Simulation summary

With DFT-PBEsol, we obtain for Pt4NiPd3Si4 (#121) an average DOS within approximately ±0.4 eV of the Fermi level of 0.184 states/eV per atom, a G_H of 56.55 GPa, a polycrystalline Young's modulus (Hill) of 156.1 GPa, an ω_max(Γ) of the simulation cell of 463.5 cm-1, a formation energy referenced to the P4/nmm phases of PtNiSi and PtPdSi of 9.614 meV/atom and a ν_VRH of 0.380.
Calculations on BaCa4Zn (#123) with r2SCAN+SOC yield an average DOS within approximately ±0.4 eV of the Fermi level of 1.074 states/eV per atom.
With BEEF-vdW, we obtain for merenskyite (PdTe2) an average DOS within approximately ±0.4 eV of the Fermi level of 0.529 states/eV per atom.
With HISS, we obtain for VTa2Nb2 (#2) (remark: doubtful: this method may have relaxed the cell to another structure than the given one) an average DOS within approximately ±0.4 eV of the Fermi level of 0.862 states/eV per atom.